Computed values

revPBE+D3(BJ) gives anti-CdCl2-type cesium oxide in #166 (-1.5% isotropic strain within the (0001) plane) a directionally averaged hole effective mass (harmonic mean) of 2.362 m_0, a strain-induced change in total energy of 1.532 meV/atom and a mean in-plane normal stress in the tension-positive convention of -0.507 GPa.
r2SCAN+rVV10 gives a 2D sheet of MnBiSbTe₄ a directionally averaged hole effective mass (harmonic mean) of 0.341 m_0 and a largest single-site spin moment (m_max) of 4.354 μ_B.
r²SCAN gives Cs₂LiInCl₆ in #166 (+1.6% isotropic strain within the (0001) plane) a directionally averaged hole effective mass (harmonic mean) of 1.819 m_0, a strain-induced change in total energy of 1.509 meV/atom and a mean in-plane normal stress in the tension-positive convention of 0.614 GPa.
PBE+D3(BJ)+SOC predicts that SiWO5 in I4mm (at 6 GPa) (remark: doubtful) has a directionally averaged hole effective mass (harmonic mean) of 1.407 m_0.
PBE predicts that Li2TiSiO5 in P4/nmm has a directionally averaged hole effective mass (harmonic mean) of 1.540 m_0.
r2SCAN+D3(BJ) gives In₅AlP₆ in #8 a directionally averaged hole effective mass (harmonic mean) of 0.228 m_0.
vdW-DF-cx predicts that Ba₂SrHf₃O₉ in #38 (constrained to the Ba₂SrTi₃O₉ lattice) (remark: doubtful) has a directionally averaged hole effective mass (harmonic mean) of 1.155 m_0.
PBEsol predicts that Cd₃SSeTe in #44 (constrained to the Hg₃SSeTe lattice) has a directionally averaged hole effective mass (harmonic mean) of 0.136 m_0.
LDA gives Li₅NaCl₆ in #12 (remark: doubtful) a directionally averaged hole effective mass (harmonic mean) of 1.132 m_0.
GLLB-SC predicts that Cd4SSe2Te in P3m1 has a directionally averaged hole effective mass (harmonic mean) of 0.282 m_0.
r²SCAN predicts that Ti₂Si₃C₅ in #156 has a directionally averaged hole effective mass (harmonic mean) of 1.565 m_0.
LDA gives cubic strontium titanate (remark: doubtful) a directionally averaged hole effective mass (harmonic mean) of 1.125 m_0.
PBEsol predicts that MgScS2I in I-4m2 has a directionally averaged hole effective mass (harmonic mean) of 0.977 m_0, a Voigt–Reuss–Hill shear modulus of 14.05 GPa, a Young's modulus (Voigt–Reuss–Hill average) of 38.72 GPa, an elastic stiffness coefficient c11 of 60.79 GPa and an elastic stiffness coefficient c12 of 43.05 GPa.
PBEsol predicts that ordered Ba₀.₅Sr₀.₅Hf₀.₅Ti₀.₅O₃ in #47 (remark: doubtful) has a directionally averaged hole effective mass (harmonic mean) of 1.278 m_0.
PBEsol predicts that ordered Cd₀.₅Zn₀.₅Ga₂O₄ in #216 (remark: doubtful) has a directionally averaged hole effective mass (harmonic mean) of 2.052 m_0.
PBE predicts that ScY₂AlO₆ in #146 (remark: doubtful) has a directionally averaged hole effective mass (harmonic mean) of 2.342 m_0.
PBE gives SnPtS₄ in #156 a directionally averaged hole effective mass (harmonic mean) of 1.096 m_0.
PBEsol gives rosiaite (lead metaantimonate) a directionally averaged hole effective mass (harmonic mean) of 0.674 m_0.
GLLB-SC gives cesium silver bismuth bromide double perovskite (under uniaxial strain of -0.75% in the [111] direction) a directionally averaged hole effective mass (harmonic mean) of 0.397 m_0.
r²SCAN predicts that rock-salt NaBr in Fm-3m has a directionally averaged hole effective mass (harmonic mean) of 1.040 m_0 and a Tm of 977.0 K. Experiment gives it a melting point of 755 °C, or 1028 K (cubic).
SCAN predicts that zirconia in #141 (constrained to the TiO₂ lattice) (remark: doubtful) has a directionally averaged hole effective mass (harmonic mean) of 0.898 m_0.
PBE predicts that InGaO₃ in #155 (-2.25% biaxial strain in (0001), no Poisson relaxation) (remark: doubtful) has a directionally averaged hole effective mass (harmonic mean) of 2.250 m_0 and a strain-induced change in total energy of 18.01 meV/atom.
PBE predicts that Ca₃PbF₈ in #123 (sheared by +3.6% between the [110] and [001] axes) has a directionally averaged hole effective mass (harmonic mean) of 3.106 m_0, a strain-induced change in total energy of 1.506 meV/atom and a shear stress of 0.901 GPa.
mBJ predicts that LaZrNO₂ in #51 has a directionally averaged hole effective mass (harmonic mean) of 0.815 m_0.
PBE+D4 gives Al₄Sb₃Bi in #115 a directionally averaged hole effective mass (harmonic mean) of 0.144 m_0, a Voigt–Reuss–Hill shear modulus of 29.11 GPa, a Young's modulus (Voigt–Reuss–Hill average) of 73.45 GPa, an elastic stiffness coefficient c11 of 95.98 GPa and an elastic stiffness coefficient c12 of 20.65 GPa.
optB88-vdW gives Ba₂ScNbO₆ in #123 (-3% biaxial strain in (001), no Poisson relaxation) (remark: doubtful) a directionally averaged hole effective mass (harmonic mean) of 1.636 m_0.
LDA+U predicts that MgZn₂O₃ in #36 (sheared by +1.5% between the [010] and [100] axes) has a directionally averaged hole effective mass (harmonic mean) of 0.893 m_0.
PBE predicts that MgMnS₂ in #12 (sheared by +2.25% between the [001] and [010] axes) has a directionally averaged hole effective mass (harmonic mean) of 0.891 m_0, a largest single-site spin moment (m_max) of 4.180 μ_B, a strain-induced change in total energy of 11.40 meV/atom and a shear stress of 0.550 GPa.
PBE gives ordered Hf₀.₅Zr₀.₅GeO₄ in #82 (remark: doubtful) a directionally averaged hole effective mass (harmonic mean) of 1.421 m_0.
PBE gives titanium dioxide in #137 (under 16 GPa) (remark: doubtful) a directionally averaged hole effective mass (harmonic mean) of 1.054 m_0. Experiment gives TiO2 (anatase, I41/amd) at ambient pressure a hole mass of 0.8 m_e.
PBE+D3 gives 2H-silicon carbide in #186 (+1.6% isotropic strain within the (10-10) plane) a directionally averaged hole effective mass (harmonic mean) of 0.657 m_0, a strain-induced change in total energy of 8.786 meV/atom and a mean in-plane normal stress in the tension-positive convention of 8.313 GPa. As measured, unstrained SiC (α, P63mc) has a hole mass of 1 m_e (weighted average).
WC predicts that ordered CsTa₀.₅Nb₀.₅O₃ in #123 (remark: doubtful) has a directionally averaged hole effective mass (harmonic mean) of 0.573 m_0.